Calculated properties

When an O atom (bonded to 1 In, 1 Ga and 2 Zn; 3.91 Å from the defect) at an O vacancy (charge +2; the missing O was bonded to 3 Ga and 1 Zn; nearest metals Ga at 2.1 Å, Zn at 2.3 Å, Ga at 2.4 Å, Ga at 2.4 Å and Ga at 3.1 Å) in amorphous InGaZnO4 of low density (5.53 g/cm³) is calculated with r²SCAN (remark: not checked against measurements; a learned potential made the glass; without the cell's charged background, about 0.2 eV higher per unit of positive charge; with the core hole its sign may differ), the initial-state O 1s binding-energy shift (relative to its element's mean in the defect-free film) is 0.59 eV and the initial-state O 1s binding-energy shift (relative to the same atom without the defect) is 0.51 eV.